DFT results

With DFT-HSE06, we obtain for Mo3Ru4Zn in R-3m a calculated energy gap of 0.0 eV. With rev-vdW-DF2, we obtain for rhombohedral O8SbV3Zn2 in R-3m (remark: not the ground state) a density of states within about 0.4 eV of the Fermi energy of 0.419 states/eV per atom, a spin polarisation of the electronic states near the Fermi level of 78.87 % and a maximum local spin moment of 1.871 μ_B. Calculations on rhombohedral Fe4CoIn2 intermetallic in R-3m (+1.5% uniaxial strain along [0001]) with SCAN+rVV10 yield a density of states within about 0.2 eV of the Fermi energy of 0.593 states/eV per atom, a spin polarisation of the electronic states near the Fermi level of -39.58 % and a maximum local spin moment of 2.692 μ_B. Calculations on tetragonal hafnium titanium zirconium silicide (HfTiZr4Si4) in P4/m (-2% biaxial strain in the (001) plane) with HSE03 yield a calculated energy gap of 0.0 eV. Calculations on CGaMo2 MAX phase in P6_3/mmc with rSCAN (remark: doubtful: it includes the strain energy of another functional's geometry) yield a ΔH_f of -0.2 eV/atom. Calculations on tetragonal Al2CuMnPt2Ti2 in P-4m2 with DFT-PBEsol yield a bulk modulus B of 194 GPa. With DFT-r2SCAN, we obtain for monoclinic Sr2RuAgZn6 intermetallic in C2/m a volume of 22 Å3/atom. With DFT-PBEsol, we obtain for ScTaO4 in P1 a volume of 12 Å3/atom. With PET-OMat-S (machine-learned potential), we obtain for monoclinic Fe2Pt4S3Se in Cm a volume of 15 Å3/atom. With PET-MAD-S 1.6 (machine-learned potential), we obtain for orthorhombic sodium silver hafnium sulfide (NaAg3HfS4) in Ima2 a transverse sound velocity v_t of the polycrystalline aggregate of 1.548 km s⁻¹ and a Debye temperature derived from elastic moduli of 177.9 K. Calculations on trigonal hafnium niobium platinum sulfide (HfNbPtS6) in P3m1 (+1% uniaxial strain along [11-20]) with r2SCAN+D3(BJ) yield an a of 3.516 angstrom, a lattice parameter c of 16.92 angstrom, a crystal density of 6.005 g/cm^3, a mean distance to the closest neighbouring atom of 2.462 angstrom, a shortest bond length from Hf to its first coordination sphere of 2.509 angstrom and a maximum distance from Hf to its first-shell neighbors of 2.517 angstrom. Calculations on hexagonal yttrium gold silicide (YAuSi) in P6_3/mmc with DFT-r2SCAN yield a density of states within about 0.2 eV of the Fermi energy of 0.386 states/eV per atom, a Hill-averaged shear modulus G_H of 53.52 GPa, a Young's modulus (Voigt–Reuss–Hill average) of 137.7 GPa, a C11 of 221.9 GPa, a C12 of 88.99 GPa and a C13 of 71.36 GPa. Calculations on hexagonal CaAu3Ni2 intermetallic in P6/mmm with DFT-r2SCAN yield a calculated energy gap of 0.0 eV. Calculations on NbSSe in P3m1 with DFT (LDA) (remark: doubtful: it includes the strain energy of another functional's geometry) yield a ΔH_f of -1.1 eV/atom. With DFT-PBEsol, we obtain for CsBe4As3 in P4/mmm a bulk modulus B of 49 GPa. With rMS-RPBEl, we obtain for monoclinic AgCuGa2S3Te in Cm an electron band mass of 0.11 m_e. Calculations on trigonal Be2Cd6Se5Te3 in P3m1 with PET-OMAD-S (machine-learned potential) yield a ΔH_f of -0.4 eV/atom. With AM05, we obtain for tetragonal calcium manganese antimonide (CaMnSb2) in P4/nmm (+1.5% biaxial strain in the (001) plane) a magnetic moment per atom of 0.0 Bohr magnetons per atom. With DFT-r2SCAN, we obtain for monoclinic Ca4Ge3Si in Cm a ΔH_f of -0.7 eV/atom. Calculations on C16H12N2O8PtS4 in P-1 (at 8 GPa) with r2SCAN+D3(BJ) yield an electron band mass of 1.01 m_e. With PET-OMat-S (machine-learned potential), we obtain for tetragonal cadmium beryllium mercury sulfide (CdBe2HgS4) in I-42m a C44 of 40.32 GPa, a Poisson's ratio from the Hill-averaged bulk and shear moduli of 0.298, a longitudinal acoustic velocity (polycrystalline average) of 4.799 km s⁻¹, a transverse sound velocity v_t of the polycrystalline aggregate of 2.575 km s⁻¹ and a Debye temperature derived from elastic moduli of 316.7 K. Calculations on tetragonal Pd2NiSn intermetallic in P4/mmm with DFT-r2SCAN (remark: doubtful: the average over energy may be far from the value at the Fermi level itself, and can even change the other way) yield a density of states within about 0.2 eV of the Fermi energy of 0.433 states/eV per atom. Calculations on cubic cesium vanadium chloride (CsVCl6) in F-43m with DFT-PBEsol yield a Poisson's ratio from the Hill-averaged bulk and shear moduli of 0.352, a longitudinal acoustic velocity (polycrystalline average) of 1.803 km s⁻¹, a transverse sound velocity v_t of the polycrystalline aggregate of 0.862 km s⁻¹ and a Debye temperature derived from elastic moduli of 91.22 K. Calculations on rhombohedral Ga2In2SeTe3 in R3m (-3.6% biaxial strain in the (0001) plane) with N12 (remark: doubtful) yield a density of states within about 0.2 eV of the Fermi energy of 0.347 states/eV per atom.